Task: estimate the DFT (PBE) result for rhombohedral InN₂Sc (R3̄m).
Answer: elastic Debye temperature θD 570.3 K